At the r2SCAN+U with HSE06's shift level, amorphous Si-B-La-O (cation ratio Si:B:La = 64:26:10) (remark: a learned potential made the glass) shows a theoretical Tauc-plot optical bandgap of 6.815 eV and a n at 633 nm of 1.530.